DFT results

RhCo [No. 187]
functional: DFT-PBEsol
energy of formation: 0.07 eV per atom

HfSi6C7 [R3m]
functional: DFT-PBEsol
energy of formation: -0.17 eV per atom

Cr₄NaO₈ [No. 1]
functional: PBE+U
energy of formation: -2.11 eV per atom

TaLaO₄ [No. 119]
functional: DFT-PBEsol
energy of formation: -3.20 eV per atom

VTi3Si8 [Amm2]
functional: DFT-PBEsol
energy of formation: -0.59 eV per atom

NiRb₄O₃ [No. 2]
functional: PBE+U
energy of formation: -1.23 eV per atom

Ta₂LiCsO₆ [No. 25]
functional: SevenNet-0+D3(BJ) (machine-learned potential)
remark: doubtful: it relaxed to a cell whose proportions differ from the given one's by over 8%
energy of formation: -2.62 eV per atom

Cu₂Sn₃CdO₆ [No. 99]
functional: PBE+D3(BJ)
energy of formation: -0.91 eV per atom